Simulation summary

r2SCAN+D4 gives Cu$_{2}$HfI$_{6}$ (copper hafnium iodide) (P1) a calculated density of 5.55 g/cm^3 and an energy above the convex hull of competing phases of -3 meV/atom.
DFT-r2SCAN predicts that the (10-10) surface of LiNi5Sn3 (P6322) has a ΔE$_{ads}$ of undissociated CO$_{2}$ at the r²SCAN level of -0.68 eV.
DFT-HSE06 gives Bi$_{31}$RuO$_{48}$ (bismuth ruthenium oxide) (R3) a calculated E$_{g}$ (direct) of 2.10 eV and a calculated E$_{gap}$ with SO coupling of 2.02 eV.
DFT-r2SCAN predicts that Ca4CdO5 (I4/m) has a net magnetic moment μ of 0.0 μ_B/atom.
r2SCAN+rVV10 gives TbScBr3 (Pbam) a cell volume per atom of 32 Å³/atom.
r2SCAN+rVV10 predicts that Cu$_{2}$AuTaTe$_{4}$ (copper gold tantalum telluride) (P$\bar{4}$2m) has a bulk elastic modulus of 37 GPa.
r2SCAN+rVV10 gives Rb$_{4}$Hf$_{11}$Te$_{24}$ (rubidium hafnium telluride) (P$\bar{3}$1m) a net magnetic moment μ of 0.0 μ_B/atom.
DFT-r2SCAN gives the Ac-Pd-Pb compound AcPd$_{2}$Pb (Pmma) a bulk elastic modulus of 71 GPa.
DFT-r2SCAN predicts that chalcopyrite MgSiAs2 (I-42d) has a shear modulus of 32 GPa and a Young modulus of 83 GPa.
r2SCAN+rVV10 with independent particles and HSE06's gap predicts that Li$_{2}$S$_{16}$Si$_{4}$V$_{7}$ (P1) (gap: HSE06, wavelength: 589, thickness: 500) has a polarization anisotropy of the absorption onset of 0.10 eV, an optical absorption coefficient α at 589 nm of 0.00 per μm, a maximum theoretical power conversion efficiency (PCE) of a solar absorber layer 500 nm thick of 5.7 % and an electronic contribution to the relative permittivity at the independent-particle level of 5.97.
DD-RSH-CAM with spin-orbit coupling gives Na2ScInSe4 (P2/m) a calculated E$_{gap}$ of 1.8 eV.
r2SCANh gives a neutral Se vacancy in LiSr3AlSb2Se2 (P2/m) (Se-rich) an E$_{form}$ of 5.2 eV.